TiNi4Cu (F-43m) by LDA (VWN) (remark: doubtful) → density of states within about 0.2 eV of the Fermi level 0.630 states/eV per atom
Mg4PdSn (I422) by DFT (LDA) → density of states within about 0.2 eV of the Fermi level 0.437 states/eV per atom
V2Ir3In (P4/mmm) by DFT (LDA) → density of states within about 0.2 eV of the Fermi level 0.972 states/eV per atom
V4NiZn (P4/mmm) by rSCAN → density of states within about 0.2 eV of the Fermi level 0.929 states/eV per atom
NiCu (Amm2), using the RhCu cell parameters by DFT (PBEsol) → density of states within about 0.2 eV of the Fermi level 1.323 states/eV per atom, spin polarisation near the Fermi level -60.14 %, largest spin moment on one atom 0.403 μB, Drude plasma energy (mean over directions) 3.739 eV, resistivity times mean free path, ρλ (mean over directions) 12.24 10⁻¹⁶ Ω m²
BaSrGaGe (Amm2) by r2SCAN+D3(BJ)-ATM+SOC → density of states within about 0.2 eV of the Fermi level 0.465 states/eV per atom, mean Fermi velocity 2.975 10⁵ m/s
MgCuNi2C (P4/mmm) by DFT (r2SCAN) → density of states within about 0.2 eV of the Fermi level 0.506 states/eV per atom, shear modulus (Hill average) 70.63 GPa, Young's modulus (Hill average) 186.5 GPa, elastic constant C11 341.5 GPa, elastic constant C12 110.8 GPa, elastic constant C13 89.32 GPa
Ca2HfZrSbP3 (Pm), +1% (001) biaxial strain, out-of-plane dimension fixed by HSE03+SOC → density of states within about 0.2 eV of the Fermi level 0.117 states/eV per atom, energy relative to the unstrained cell 2.492 meV/atom, mean in-plane stress, positive in tension 1.736 GPa
Zr6PtZn (Pm-3) by WC → density of states within about 0.2 eV of the Fermi level 1.300 states/eV per atom
TaRu2Si (P4/mmm), using the WRu2Si cell parameters by DFT (LDA) → density of states within about 0.2 eV of the Fermi level 0.721 states/eV per atom, mean Fermi velocity 4.888 10⁵ m/s
ZrPd6Sb (P4/mmm) by LDA (VWN) → density of states within about 0.2 eV of the Fermi level 0.480 states/eV per atom
PdAuSn4 (P4/mmm) by WC → density of states within about 0.2 eV of the Fermi level 0.452 states/eV per atom